* Mn4CrC2 (C2/c, #15): r²SCAN energy of formation 0.0 eV per atom
* Fe3CoCs3O8 (P1, #1): HSE06 volume 20 Å³ per atom
* ordered BaTe0.2S0.8 (R-3m, #166): HSE06 calculated band gap 2.2 eV
* W3TiSi2 (P6122, #178): r²SCAN net moment 0.0 μB per atom
* TiZnSb2O6 (P-1, #2): r2SCAN+rVV10 energy of formation -2.1 eV per atom
* W4HfC5 (P63/mmc, #194): r²SCAN energy of formation -0.3 eV per atom
* WFe2 (P63/mmc): r2SCAN with spin-orbit coupling, self-consistent self-consistent anisotropy constant K in r2SCAN -4.54 MJ/m³, self-consistent anisotropy energy per magnetic atom in r2SCAN -0.548 meV
* NO22Zr6S5F15 (P1, #1): HSE06 calculated band gap 4.0 eV
* CaAl4As4S (R-3m): r²SCAN density 3.72 g/cm³, energy above competing phases 305 meV/atom, cohesive energy 3.78 eV/atom
* Sr5As2O2 (Ima2, #46): r²SCAN density 4.25 g/cm³, cohesive energy 4.33 eV/atom
* CdCoS2 (R3m): r²SCAN volume 22 Å³ per atom
* Ga2FeMn (R-3m, #166): r²SCAN volume 14 Å³ per atom
* Zr2GeN4 (P21/m, #11): r²SCAN volume 13 Å³ per atom
* WMn6O12 (R-3, #148): r²SCAN lead of parallel spins over the best other order -4.2 meV per magnetic atom
* NiTiGe (P63mc, #186): r²SCAN volume 14 Å³ per atom
* OsIr2O6 (Pbcn, #60): r²SCAN bulk modulus 259 GPa
* Sn3CrP4 (P21, #4): r2SCAN+rVV10 (remark: the magnetic order is undecided) largest atomic moment 2.78 μB, magnetisation 0.14 T, size of the spin polarisation at Fermi level 63 %, lead of parallel spins over the best other order 3 meV per magnetic atom
* InY3Li4F16 (P-4, #81): r²SCAN net moment 0.0 μB per atom
* Fe2S3 (Cc): r²SCAN volume 22 Å³ per atom
* HgSeS3 (P31, #144): r²SCAN shear modulus 9 GPa, Young's modulus 23 GPa
* Sc2Mn2Se5 (C2/c, #15): r2SCAN+rVV10 calculated band gap 1.2 eV
* IrHfAg2O5 (P1, #1): r²SCAN density 9.54 g/cm³, energy above competing phases 51 meV/atom, cohesive energy 5.30 eV/atom, states at Fermi level 0.14 per eV per atom
* Al2MoSe4 (P-1), no spin: r2SCAN+rVV10 density 4.69 g/cm³, cohesive energy 4.28 eV/atom
* TaMn2Ba4SbO11F (I41md, #109): HSE06 mean altermagnetic splitting in HSE06 0.236 eV
* MnTa2Mg (C2/m, #12): r²SCAN largest atomic moment 3.40 μB, magnetisation 0.00 T, size of the spin polarisation at Fermi level 0.00 %, lead of parallel spins over the best other order -177 meV per magnetic atom
* AlNiFeTi (F-43m, #216): r²SCAN density 6.29 g/cm³, energy above competing phases -4 meV/atom, cohesive energy 4.88 eV/atom, states at Fermi level 0.41 per eV per atom
* PdNiCo6 (Fm-3m, #225), double counting: fixed, bands: pbesol, kelvin: 600: PBEsol+DMFT at 600 K with a fixed double counting, paramagnetic paramagnet's gap by DMFT 0.0 eV, mass enhancement by DMFT 2.71, electronic heat capacity coefficient γ by DMFT, per formula unit 164.5 mJ/(mol K²), paramagnet's largest lasting local moment along one axis by DMFT 1.05 μB, largest instantaneous local moment along one axis by DMFT 1.70 μB
* Zn3TeSe2O4 (P21, #4): r2SCAN+rVV10 volume 18 Å³ per atom
* WCrN2 (Cmcm, #63): r²SCAN largest atomic moment 2.82 μB, magnetisation 0.00 T, lead of parallel spins over the best other order -339 meV per magnetic atom
* akimotoite (magnesium metasilicate) (R-3, #148): r²SCAN density 3.81 g/cm³, energy above competing phases 109 meV/atom, cohesive energy 5.94 eV/atom [experiment: density 3.81 g/cm³ (ilmenite type, from unit cell)]
* VCo7 (P-6m2): r²SCAN volume 11 Å³ per atom
* HfGaSbO6 (P321, #150): r2SCAN+rVV10 calculated least direct gap 3.37 eV